First-principles data

r²SCAN predicts that the (112) surface of Pd5InP (space group P4/mmm) (ending in 2 Pd over PdInP) has a displacement of surface palladium atoms away from the middle of the slab of -0.08 angstrom.
r2SCAN+rVV10 gives the (11-2) surface of La3Y2ScTe6 (space group C2/m) (ending in La3Y2ScTe6 over La3Y2ScTe6) a displacement of surface lanthanum atoms away from the middle of the slab of -0.20 angstrom, a displacement of surface yttrium atoms away from the middle of the slab of -0.29 angstrom and a displacement of surface scandium atoms away from the middle of the slab of -0.35 angstrom.
r2SCAN+rVV10 gives AsTe(111) (space group No. 225) (outermost layer a half-occupied layer of As, subsurface Te) a displacement of surface arsenic atoms away from the middle of the slab of -0.28 angstrom.
r2SCAN+rVV10 gives AuPS₄(011̄) (space group No. 2) (outermost layer S, subsurface S and S) a displacement of surface sulfur atoms away from the middle of the slab of 0.01 angstrom.
r²SCAN predicts that InAg₂Mg(110) (space group No. 225) (outermost layer InAg2Mg, subsurface InAg2Mg) has a displacement of surface silver atoms away from the middle of the slab of -0.02 angstrom, a displacement of surface magnesium atoms away from the middle of the slab of 0.04 angstrom and a displacement of surface indium atoms away from the middle of the slab of 0.22 angstrom.
r²SCAN gives Ti₄PtS₈(312̄) (space group No. 12) (outermost layer a half-occupied layer of Pt, subsurface 2 S) a displacement of surface platinum atoms away from the middle of the slab of -0.40 angstrom.
r2SCAN+rVV10 gives the (001) surface of BaAu2Se2 (space group I41/amd) (ending in Se over half a plane of Ba and 2 Au) a displacement of surface selenium atoms away from the middle of the slab of -0.01 angstrom.
r²SCAN gives ZnSr₂Ge₂O₇ melilite(101) (outermost layer O (out of GeO), subsurface Sr, O, O, Ge (out of GeO) and O) a displacement of surface oxygen atoms away from the middle of the slab of 0.00 angstrom.